Computed values

Pt₃Zn₂ [R3̄m], (101̄1) surface, 9.7 Å film / MACE-MPA-0 (machine-learned potential) / surface energy σ 1.50 J m-2
Sc₃BiTe₂ [Immm], (001) surface, 6.2 Å film / r²SCAN / work function φ 3.09 eV
Ti2AlC MAX phase [P63/mmc], Mn substituting for Al, 12.5% Mn / r²SCAN / DOS within ~0.4 eV of EF 0.439 states/eV per atom / spin polarisation in the vicinity of the Fermi level 2.63 % / net magnetic moment of the simulation cell (spin only) 4.239 μ_B / max. atomic spin moment ms 4.208 μ_B
SrMnPdAs2 [I-4m2] / GGA-PBEsol / shear sound speed (polycrystalline) 2.048 km s⁻¹ / Debye temperature from elastic constants 253.3 K
Te (tellurium) [Pm3̄m], (111) surface, 9.1 Å film / GGA-PBEsol / work function φ 4.52 eV [expt.: Te (P3121): work function = 4.73 eV (thermal work function)]
Mn2N [P-31m], neutral Mn vacancy, 27-atom cell, Mn-rich / GGA-PBEsol / formation energy E_f 1.04 eV
Sr₂CaP₄ [Fdd2], (010) surface, 4.3 Å film / TASK / CBM depth below vacuum 0.65 eV
MnRh₂Al₃ [P4/mmm], (101) surface, 11.2 Å film / BLYP / DOS within ~0.2 eV of EF 0.523 states/eV per atom / spin polarisation in the vicinity of the Fermi level -40.11 % / max. atomic spin moment ms 2.701 μ_B